crystal & space group & case & theory & result \\
\hline
(111)-oriented L21 InAg$_2$La surface & - & half a plane of Ag termination above La & r2SCAN meta-GGA & work function 2.9 eV \\
WMoS4 & Cmm2 & W on Mo's site, in the growth that favours it most & r2SCAN+rVV10 with HSE06 band edges & formation energy with Fermi level in mid gap 0.04 eV \\